{"formula": "Sr4AgAuO4F2", "sg": "C2/m", "xc": "r2SCAN", "formation energy [eV/atom]": -2.54}
{"formula": "YScC₃N₆", "sg": "P2₁/m", "case": "2/2 superlattice", "xc": "PBEsol", "mean electron effective mass [m_e]": 0.90}
{"formula": "WRh2Cu", "sg": "I4/mmm", "xc": "AM05", "density of states within about 0.4 eV of the Fermi level [states/eV per atom]": 0.502}
{"formula": "Zr2Rh", "sg": "I4/mmm", "xc": "PBEsol+DMFT", "largest lasting moment of a d shell in the paramagnet [μB]": 0.071, "largest instantaneous moment of a d shell [μB]": 1.224, "mass enhancement of the quasiparticles": 1.047}
{"formula": "Cr3Si-type Nb₃Rh", "xc": "r2SCAN", "lattice constant a [Å]": 5.148, "density [g/cm³]": 9.291, "mean distance to the nearest neighbour [Å]": 2.650, "mean distance from Rh to its 12 nearest neighbours [Å]": 2.878, "expt.": "a = 5.115 Å (A15, quenched from 1000 C, X-ray diffraction)"}
{"formula": "ScTiGa", "sg": "P4/nmm", "xc": "optPBE-vdW", "reflectance at 589 nm [%]": 49.07, "refractive index at 589 nm": 2.757, "extinction coefficient at 589 nm": 2.746, "refractive index at 193 nm": 1.426, "extinction coefficient at 193 nm": 2.514}
{"formula": "MoRuSi", "sg": "P-6m2", "xc": "PBEsol", "volume [Å³/atom]": 13.7}
{"formula": "Sc₂Ir₄SnGe", "sg": "P4/nmm", "case": "2/2 superlattice", "xc": "BEEF-vdW", "calculated band gap [eV]": 0.00}
{"formula": "Ir₃Ge₂", "sg": "P3̄m1", "xc": "RPA@r2SCAN", "formation energy [eV/atom]": -0.15}
{"formula": "1T-PdSe₂", "sg": "P3̄m1", "xc": "r2SCAN+D3(BJ)+SOC", "density of states within about 0.4 eV of the Fermi level [states/eV per atom]": 0.374}
{"formula": "Ag₄PtAu", "sg": "P3̄m1", "case": "1/1 superlattice", "xc": "HSE06", "remark": "doubtful: it includes the strain energy of another functional's geometry", "formation energy [eV/atom]": -0.04}
{"formula": "YCoFeSiGe", "sg": "P-4m2", "case": "1 + 1 superlattice", "xc": "HSE06", "density of states within about 0.4 eV of the Fermi level [states/eV per atom]": 0.322}